DFT results

We ran r2SCAN on HSE06 geometries on the Mn_{Ga}–Ge_{Ga} pair in wurtzite GaN (charge +1, spin 2, about C1 symmetry, nucleus: Mn with 4 N at 1.92 to 2.08 Å, part of the defect and with the most spin) (remark: transition-metal guests' couplings missed their lab check; the orbital term is left out, and may be large) and found that its isotropic ⁵⁵Mn hyperfine coupling a is -66.5 MHz and its axial ⁵⁵Mn hyperfine coupling b (A∥ = a + 2b) is -24.9 MHz.